Calculated properties

Within transition-state theory with Eckart tunneling on ωB97M-V//ωB97X-D3(BJ), the gas-phase oxidative addition RhCl(CO)2 + GeH4 → RhH(GeH3)Cl(CO)2 (remark: this method missed its lab check on rates; in ωB97M-V at 300 °C it's limited by collisions, so only an upper bound; overstated, as the saddle lies below the reactants; may be far slower at low pressure) is found to have a log10 rate constant (cm3 molecule-1 s-1, 100 °C, high-P limit) of -9.5, a log10 rate constant (cm3 molecule-1 s-1, 200 °C, high-P limit) of -9.5, a log10 rate constant (cm3 molecule-1 s-1, 300 °C, high-P limit) of -9.4 and a log10 rate constant (cm3 molecule-1 s-1, 400 °C, high-P limit) of -9.4.